According to DFT-r2SCAN, an O atom (neighbours Ga at 1.83 Å (which has 4 O), Zn at 2.07 Å (4 O), In at 2.18 Å (5 O); H at 2.06 Å; 2.06 Å from the defect) at interstitial H (charge 0; as H on metal; nearest metals Zn at 2.0 Å, Ga at 2.5 Å, Zn at 2.6 Å, Ga at 2.8 Å and Ga at 3.2 Å) in amorphous InGaZnO<sub>4</sub> (remark: a learned potential made the glass; the structure isn't a minimum in HSE06; this form is never the stable one in HSE06) has a contact hyperfine parameter for O-17 of -95.0 MHz, an oxygen-17 principal hyperfine parameter A of smallest magnitude of -70.0 MHz, a ¹⁷O HFC tensor principal value of intermediate magnitude of -71.0 MHz and a largest-magnitude principal value of the ¹⁷O hyperfine tensor of -143 MHz.